{"compound": "tetragonal La2FeAlO6", "space_group": "I4/m", "method": "HSE06 hybrid DFT", "remark": "not the ground state", "unit-cell parameter a [Å]": 5.430, "unit-cell edge length c [Å]": 7.759, "ρ [g/cm3]": 6.629, "mean nearest-neighbour distance [Å]": 2.026, "shortest Fe–neighbor distance in the first coordination shell [Å]": 1.987, "longest Fe bond length in the first coordination shell [Å]": 2.004}
{"compound": "trigonal W2MoGeC4", "space_group": "P3m1", "method": "r2SCAN+rVV10", "mean atomic volume [Å³ per atom]": 12.5}
{"compound": "tetragonal La2YSn", "space_group": "P4/mmm", "method": "PET-OMAD-S (machine-learned potential)", "remark": "without LO-TO splitting", "highest optical phonon frequency at Γ [1/cm]": 145}
{"compound": "rhombohedral Mo2Ru4IrAl", "space_group": "R-3m", "method": "DFT (PBEsol)", "lowest zone-centre optic mode frequency (negative when imaginary) [1/cm]": 113.3}
{"compound": "orthorhombic Sc3TaO7", "space_group": "C222_1", "method": "DFT-LDA", "theoretical energy band gap [eV]": 3.34}
{"compound": "Gd3GaO6", "space_group": "R3", "method": "AM05+U+SOC", "theoretical energy band gap [eV]": 3.87}
{"compound": "tetragonal Zn2GeSiAs4", "space_group": "I-42m", "method": "HISS+SOC", "theoretical minimum vertical band gap [eV]": 0.758}
{"compound": "cubic Mn3PdC", "space_group": "Pm-3m", "method": "HISS", "remark": "not the ground state", "magnetic moment [μ_B/atom]": 2.54}
{"compound": "cubic MgZrPd2", "space_group": "Fm-3m", "method": "DFT (PBEsol)", "E_form [eV atom⁻¹]": -0.69}
{"compound": "monoclinic Sc3BiSbTe", "space_group": "C2/c", "method": "r2SCAN meta-GGA", "mean atomic volume [Å³ per atom]": 26.0}
{"compound": "cubic LaYGaZn", "space_group": "F-43m", "method": "HSE06 hybrid DFT", "E_form [eV atom⁻¹]": -0.53}
{"compound": "TaAu4", "space_group": "I4/m", "method": "PET-MAD-S 1.6 (machine-learned potential)", "mean atomic volume [Å³ per atom]": 17.3}